First-principles data

optPBE-vdW gives Ni₂Pt₃Mn₂ [Cm] a theoretical band gap Eg of 0.00 eV.

DFT-HSE06 gives Sn₂BaTe₃ [P3̄m1] a volume of 35.9 Å3/atom.

r²SCAN+rVV10 predicts that AuNi₃ [P6₃/mmc] has a net magnetization of 0.51 μB/atom. As measured, Ni0.75Au0.25 (alloy, Fm-3m) has a saturation moment per atom of 0.32 μB (quenched solid solution, from saturation magnetisation extrapolated to 0 K).

PBEsol+D3(BJ) predicts that C10H12N2 [P21/c] (at 1.5 GPa) has a conduction-band effective mass of 1.30 m_0.

DFT (LDA) gives Hg₂SeTe [R3m] a volume of 29.7 Å3/atom.

DFT-PBEsol predicts that FeCo3Ge [Cmcm] has a volume of 11.1 Å3/atom.

DFT-r2SCAN predicts that SnPbIn₂Rb₂ [P4mm] (remark: doubtful) has a reflectance (589 nm) of 36.63 % and an Im(ñ) at 589 nm of 1.648.

DFT-PBEsol gives Nb5Ag2 [I4/mmm] (-2.4% biaxial strain in the (110) plane) a near-Fermi-level density of states (DOS, window half-width ≈ 0.2 eV) of 0.837 states/eV per atom, a strain energy per atom of 17.89 meV per atom and a direction-averaged in-plane stress σip (positive for tension) of -7.057 GPa.